Simulation summary

1. Pt₂CoFe in P4/mmm, tetragonal, lattice fixed to that of MoCoPt₂: AM05+SOC N(E) within ~0.2 eV of EF 0.822 states/eV per atom, largest single-site spin moment (m_max) 3.012 μB, maximum magnitude of the site-projected orbital moment 0.090 μB
2. Hg₅MgSe₆ in R32, rhombohedral: DFT-LDA enthalpy of formation -0.3 eV/atom
3. Cu₂MgO₃ in Pmmn, orthorhombic, +1% strain along the [100] axis, no transverse cell relaxation: PBEsol+DMFT maximum PM-phase persistent d-shell moment 0.856 μB, maximum instantaneous local moment of a d shell 0.938 μB
4. C₈H₅NiS₅ in P2₁, monoclinic, at 3 gigapascals: rVV10 (remark: without LO-TO splitting) maximum zone-center phonon frequency (no LO-TO splitting) 3197 cm-1